clean NiAl(110) surface, ordered monolayer of the carboxylic acid C9H18O2 (R-COOH → RCOO* + ½ H2, R = octyl), 4.33 molecules per nm², 1 per cell | rev-vdW-DF2 (remark: this kind of calculation missed its lab check; such tilts were far too large) | tilt of the tails from the surface normal 40 degrees
free monolayer of h-BN, one impact of a neutral 5 eV Cl atom, incident along the normal, on a line that passes 0.71 Å from B at the top and 0.73 Å from N at the top, slab at 0 K | r²SCAN molecular dynamics (remark: not checked against measurements; an atom too slow to escape was removed all the same; one trajectory, not a mean) | number of the slab's bonds left broken 0.00
amorphous In-Ga-Zn oxide (In:Ga:Zn = 4:1:1), O atom (bonded to 2 In and 1 Ga; 3.11 Å from the defect) (the lower in coupling of 2 such) at an O vacancy (charge +2; the missing O was bonded to 3 In; nearest metals In at 2.3 Å, In at 2.5 Å, In at 2.8 Å, In at 3.0 Å and In at 3.1 Å) | LAK on r²SCAN geometries (remark: such values missed their lab check; a learned potential made the glass) | quadrupole coupling C_Q of ¹⁷O 4.53 MHz
amorphous In-Zn oxide (In:Zn = 1:3), Zn atom (bonded to 3 O and 1 H; to 4 O without the defect; 1.94 Å from the defect) at an O vacancy holding two H (charge +2; as one H on metal and a hydroxyl; the missing O was bonded to 1 In and 3 Zn; nearest metals In at 1.9 Å, Zn at 2.2 Å, Zn at 2.2 Å, Zn at 2.3 Å and In at 3.3 Å) | LAK on r²SCAN geometries (remark: such values missed their lab check; a learned potential made the glass) | quadrupole coupling C_Q of ⁶⁷Zn 34.5 MHz